| formula | symmetry | method | average volume per atom [Å3/atom] |
|---|---|---|---|
| HfZr2ZnP | Cmc2_1, orthorhombic | PBEsol | 19 |
| Al5InGa6O18 | P1, triclinic | r²SCAN | 13 |